Calculated properties

RbIF4 (space group I4/mcm), (112) surface by r2SCAN+rVV10 => surface energy 0.23 J m-2
BaSrMgSb₂ (space group Cmc2₁) by Boltzmann equation in r2SCAN+rVV10 => relative coherence contribution to the lattice thermal conductivity at 300 K (BTE, r2SCAN) 4.34 %, max-to-min anisotropy ratio of the phonon thermal conductivity at 300 K from r²SCAN BTE calculations 1.71, worst-direction phonon thermal conductivity kph at 300 K (Boltzmann transport, r2SCAN) 1.50 W/mK, r2SCAN BTE mode-averaged phonon linewidth normalized by frequency at 300 K 1.44 %, r²SCAN+rVV10 κl,avg at T = 300 K 1.92 W/mK
KIrSi (space group P4/nmm), (001) surface by r2SCAN+rVV10 => surface energy 0.14 J m-2
RhBiSb (space group P2₁/c) by vdW-DF-cx => ΔEf -0.32 eV atom⁻¹
Li₂BaI₄ (space group Cccm) by hybrid DFT (HSE06) => calculated Eg^dir 4.76 eV
CaAs2O6 (space group P-31m) by r2SCAN, averaged at 300 K, over all directions => avg. mh* 5.92 m0
InZrS₂ (space group P3̄m1) by DFT (r2SCAN) => volume 23.4 Å³/atom
RbZnPO4 (space group P21) by Boltzmann equation in the hybrid HSE06 => mean frequency-normalised phonon linewidth at 300 K from HSE06 Boltzmann transport 9.39 %